{"compound": "AsNiTe4", "space_group": "P2/m, no. 10", "method": "r²SCAN+rVV10", "average Bader volume of Ni [Å3]": 12.4, "average Bader volume of As [Å3]": 19.3, "average Bader volume of Te [Å3]": 31.1}
{"compound": "SrCa2Pd2Pt7", "space_group": "R-3m", "method": "r²SCAN", "average Bader volume of Sr [Å3]": 17.2, "average Bader volume of Ca [Å3]": 12.6, "average Bader volume of Pd [Å3]": 17.3, "average Bader volume of Pt [Å3]": 20.8}
{"compound": "BPdPt", "space_group": "Pmn21, no. 31", "method": "r²SCAN", "average Bader volume of Pd [Å3]": 15.2, "average Bader volume of Pt [Å3]": 17.5, "average Bader volume of B [Å3]": 6.1}
{"compound": "La2SnBi6", "space_group": "C2/m", "method": "r²SCAN+rVV10", "average Bader volume of La [Å3]": 24.2, "average Bader volume of Sn [Å3]": 29.4, "average Bader volume of Bi [Å3]": 34.9}
{"compound": "Br2O3Sb2Zn", "space_group": "P-1, no. 2", "method": "r²SCAN+rVV10", "average Bader volume of Zn [Å3]": 10.4, "average Bader volume of Sb [Å3]": 22.3, "average Bader volume of O [Å3]": 13.3, "average Bader volume of Br [Å3]": 37.1}
{"compound": "Fe4O7Rb2", "space_group": "P-31m, no. 162", "method": "r²SCAN+U", "average Bader volume of Rb [Å3]": 20.0, "average Bader volume of Fe [Å3]": 8.5, "average Bader volume of O [Å3]": 13.3}
{"compound": "Al8Cr4Sm", "space_group": "I4/mmm, no. 139", "method": "r²SCAN", "average Bader volume of Sm [Å3]": 19.0, "average Bader volume of Cr [Å3]": 16.6, "average Bader volume of Al [Å3]": 16.0}
{"compound": "AgLa4OSn", "space_group": "Cmcm, no. 63", "method": "r²SCAN", "average Bader volume of La [Å3]": 26.1, "average Bader volume of Ag [Å3]": 39.1, "average Bader volume of Sn [Å3]": 45.7, "average Bader volume of O [Å3]": 13.7}
{"compound": "CsRb2SrBr5", "space_group": "Immm", "method": "r²SCAN+rVV10", "average Bader volume of Cs [Å3]": 44.6, "average Bader volume of Rb [Å3]": 29.9, "average Bader volume of Sr [Å3]": 18.1, "average Bader volume of Br [Å3]": 46.1}
{"compound": "Br6GdY", "space_group": "C2, no. 5", "method": "r²SCAN+rVV10", "average Bader volume of Gd [Å3]": 16.9, "average Bader volume of Y [Å3]": 14.6, "average Bader volume of Br [Å3]": 40.5}
{"compound": "MgIrAl2", "space_group": "Cmcm", "method": "r²SCAN", "average Bader volume of Mg [Å3]": 6.3, "average Bader volume of Ir [Å3]": 39.9, "average Bader volume of Al [Å3]": 10.8}
{"compound": "Bi3Ca2", "space_group": "Immm, no. 71", "method": "r²SCAN+rVV10", "average Bader volume of Ca [Å3]": 15.9, "average Bader volume of Bi [Å3]": 42.4}
{"compound": "SrBr2·6H2O", "space_group": "P321", "method": "r²SCAN+rVV10", "average Bader volume of Sr [Å3]": 16.4, "average Bader volume of O [Å3]": 18.1, "average Bader volume of H [Å3]": 2.3, "average Bader volume of Br [Å3]": 39.1}
{"compound": "ScCrRu2C", "space_group": "P4/mmm", "method": "r²SCAN", "average Bader volume of Sc [Å3]": 10.2, "average Bader volume of Cr [Å3]": 11.7, "average Bader volume of Ru [Å3]": 18.1, "average Bader volume of C [Å3]": 8.6}
{"compound": "C9H13Cl2NO2", "space_group": "P21, no. 4", "method": "r²SCAN+rVV10", "average Bader volume of C [Å3]": 7.6, "average Bader volume of H [Å3]": 6.3, "average Bader volume of O [Å3]": 17.7, "average Bader volume of N [Å3]": 10.9, "average Bader volume of Cl [Å3]": 26.4}
{"compound": "BaO2Pd", "space_group": "Cmcm, no. 63", "method": "r²SCAN", "average Bader volume of Ba [Å3]": 26.0, "average Bader volume of Pd [Å3]": 20.8, "average Bader volume of O [Å3]": 14.6}
{"compound": "ScNi2B2C", "space_group": "I4/mmm", "method": "r²SCAN", "average Bader volume of Sc [Å3]": 9.9, "average Bader volume of Ni [Å3]": 11.5, "average Bader volume of B [Å3]": 6.3, "average Bader volume of C [Å3]": 14.4}
{"compound": "AlCu2Zn", "space_group": "P4/mmm, no. 123", "method": "r²SCAN", "average Bader volume of Cu [Å3]": 15.2, "average Bader volume of Zn [Å3]": 12.4, "average Bader volume of Al [Å3]": 7.6}
{"compound": "AlCoRuSc", "space_group": "F-43m, no. 216", "method": "r²SCAN", "average Bader volume of Sc [Å3]": 9.4, "average Bader volume of Co [Å3]": 16.3, "average Bader volume of Ru [Å3]": 23.3, "average Bader volume of Al [Å3]": 7.7}
{"compound": "AsS3Ta3", "space_group": "P63/m, no. 176", "method": "r²SCAN", "average Bader volume of Ta [Å3]": 13.5, "average Bader volume of As [Å3]": 20.1, "average Bader volume of S [Å3]": 23.8}
{"compound": "Hf3Rh2Zr", "space_group": "P4mm, no. 99", "method": "r²SCAN", "average Bader volume of Hf [Å3]": 16.6, "average Bader volume of Zr [Å3]": 16.2, "average Bader volume of Rh [Å3]": 22.2}
{"compound": "Ga2PdTm", "space_group": "Cmcm, no. 63", "method": "r²SCAN", "average Bader volume of Tm [Å3]": 15.5, "average Bader volume of Pd [Å3]": 21.0, "average Bader volume of Ga [Å3]": 17.3}
{"compound": "Ni3Sc2Si5", "space_group": "Ibam, no. 72", "method": "r²SCAN", "average Bader volume of Sc [Å3]": 10.8, "average Bader volume of Ni [Å3]": 14.6, "average Bader volume of Si [Å3]": 14.6}
{"compound": "C2La2W", "space_group": "P42/mnm, no. 136", "method": "r²SCAN", "average Bader volume of La [Å3]": 22.3, "average Bader volume of W [Å3]": 18.0, "average Bader volume of C [Å3]": 14.1}